At the DFT-PBE level, LuFe2B2 in I4/mmm shows an enthalpy of formation of -0.46 eV per atom.

In the lab, YAlO3 (perovskite, Pnma) shows a formation enthalpy of -1813.4 kJ/mol (298 K). At the DFT (LDA) level, YAlO3 in Imma shows an enthalpy of formation of -3.71 eV per atom.

According to PET-OMat-S (machine-learned potential), Na2CuP in Cmcm, no. 63 has an enthalpy of formation of -0.39 eV per atom.

At the LAK level, KScTi2O6 in Amm2, no. 38 (remark: doubtful: it includes the strain energy of another functional's geometry) shows an enthalpy of formation of -3.23 eV per atom.

According to DFT-PBE, Cu2SnP2Cl2 in Fmm2, no. 42 has an enthalpy of formation of -0.21 eV per atom.

At the DFT-PBEsol level, Au2AgIn in Amm2 shows an enthalpy of formation of -0.14 eV per atom.

At the DFT (r2SCAN) level, Fe6CoPt in P4/mmm, no. 123 (remark: doubtful: it includes the strain energy of another functional's geometry) shows an enthalpy of formation of -0.16 eV per atom.

According to DFT-PBEsol, tetragonal SnTiO3 in P4mm, no. 99 has an enthalpy of formation of -2.39 eV per atom.

At the DFT (r2SCAN) level, AuScO2 in R-3m, no. 166 (remark: doubtful: it includes the strain energy of another functional's geometry) shows an enthalpy of formation of -2.43 eV per atom.

At the rSCAN level, MgZnSi2O6 in Cm, no. 8 (remark: doubtful: it includes the strain energy of another functional's geometry) shows an enthalpy of formation of -2.51 eV per atom.

At the DFT-PBEsol level, CsCl-type NbRu shows an enthalpy of formation of -0.11 eV per atom.

At the DFT (r2SCAN) level, TaTi3Si3Ge in Pm, no. 6 shows an enthalpy of formation of -0.67 eV per atom.

At the DFT-PBEsol level, Pb2CGe in Cm, no. 8 shows an enthalpy of formation of 0.95 eV per atom.

According to DFT (LDA), half-Heusler MgPtSb has an enthalpy of formation of -0.64 eV per atom.

At the PBE+D2 level, ZnSiN2 in R3m shows an enthalpy of formation of -0.58 eV per atom.

According to LAK, Cd3Zn3SSe5 in P3m1 (remark: doubtful: it includes the strain energy of another functional's geometry) has an enthalpy of formation of -0.87 eV per atom.